We ran one-shot HSE06 on r2SCAN+rVV10 orbitals and geometries on a free-standing (0001) film of 4 cation layers cut from hexagonal (P-3m1) La2O3 (indexed on a 3.9 × 3.9 × 6.1 Å cell, at -2% biaxial strain, bare) (remark: not checked against measurements; the k-mesh can miss a band edge) and found that its electron affinity (from the bulk band edge, mean of both faces) is 1.18 eV.

We ran ωB97M-V/C-PCM//B3LYP-D4 on Si–Cl bond scission by HF2⁻(aq) in the Si(SiH3)3–Cl cluster representing a halogen-etched Si surface (3 additional explicit H₂O, etchant at 1 mol L⁻¹, associative reaction path) (remark: this method missed its lab check) and found that its Gibbs energy barrier at 25 °C (largest rise from the reactants or any minimum reached first) is 24.1 kJ/mol and its log10 of the Eyring rate per bond in s⁻¹ (25 °C, 1 mol/L of etchant) is 8.6.

When gaseous ZrEtCl2 (name: dichloro(ethyl)zirconium) is calculated with binary-encounter-Bethe (BEB) theory on G0W0 levels//ωB97X-D3(BJ) (remark: not checked against measurements), the total electron-impact ionization cross section at 50 eV is 17.6 Å², the total electron-impact ionization cross section at 70 eV is 18.2 Å², the total electron-impact ionization cross section at 100 eV is 17.4 Å², the total electron-impact ionization cross section at 200 eV is 13.4 Å², the total electron-impact ionization cross section at 500 eV is 7.68 Å² and the total electron-impact ionization cross section at 1000 eV is 4.61 Å².

When Cl diffusion along the coincidence interface of Mo(110) with Ru(0001) (domain matching at 15:16 surface unit cells, 24.7° twist, Ru carrying strains of 3% and 0.9%) is calculated with PBEsol (remark: the same calculation in r2SCAN missed its lab check; an idealized interface), the migration barrier of the pair of substitutional Cl and a vacancy on Mo sites (along [-111]) is 1.97 eV, the migration barrier of the pair of substitutional Cl and a vacancy on Mo sites (along [1-12]) is 1.97 eV, the migration barrier of the Cl interstitial or interstitialcy (along [-111]) is 1.28 eV and the migration barrier of the Cl interstitial or interstitialcy (along [1-12]) is 1.28 eV.

When a Ga atom (bonded to 4 O; 3.60 Å from the defect) at an O vacancy (charge +2; the missing O was bonded to 2 In and 2 Zn; nearest metals Zn at 2.2 Å, Zn at 2.2 Å, Ga at 2.7 Å, In at 2.8 Å and In at 2.9 Å) in amorphous indium gallium zinc oxide with an atomic ratio of In:Ga:Zn = 1:1:4 is calculated with r2SCAN (remark: such values missed their lab check; a learned potential made the glass), the quadrupole coupling C_Q of ⁷¹Ga is -28.2 MHz and the field-gradient asymmetry η is 0.76.

We ran LAK on r2SCAN geometries on an In atom (bonded to 5 O and 1 H; to 6 O without the defect; 2.32 Å from the defect) at an O vacancy holding one H (charge +1; as H on metal; the missing O was bonded to 3 In and 1 Ga; nearest metals Ga at 1.8 Å, In at 2.2 Å, In at 2.3 Å, In at 2.8 Å and Ga at 3.4 Å) in amorphous In-Ga-O with In:Ga = 3:1 (remark: such values missed their lab check, which had only other elements; a learned potential made the glass) and found that its quadrupole coupling C_Q of ¹¹⁵In is 182 MHz.

When the proton dissociation step [Cr(C6H5O2)(H2O)4]^2+ <=> [Cr(C6H4O2)(H2O)4]^+ + H^+ in water (ligand, in any protonation state: catecholate) is calculated with LC-ωPBE-D3(BJ)/SMD//B3LYP-D4 with no outer waters and a literature proton hydration energy (remark: the same calculation in ωB97M-V/SMD missed its lab check; the method's mean absolute error on like measurements is 4.1 log units), the pKa at 25 °C is -4.2.

When the H-decorated Σ7(321)/[-111] STGB in fcc-Ir (interstitial, 3.62 solute atoms/nm²) is calculated with r2SCAN, the shortest H-Ir distance is 1.72 Å, the Bader charge of the H solute is -0.08 e and the expansion normal to the boundary, relative to the clean one is 0.13 Å.